AcSBr (#61) was studied in r2SCAN+rVV10, where its shear modulus equals 17 GPa and its elastic modulus equals 45 GPa.

vasilite (Pd₁₆S₇) was studied in DFT (PBEsol), where its shear modulus equals 43 GPa and its elastic modulus equals 117 GPa.

LaBi7Se12 (P21/m) was studied in r2SCAN+rVV10, where its shear modulus equals 17 GPa and its elastic modulus equals 43 GPa.

Within DFT (r2SCAN), Sc₂Ti₁₁Mo₈Pt₃B₂₄ (#47) is found to have a shear modulus of 175 GPa and an elastic modulus of 425 GPa.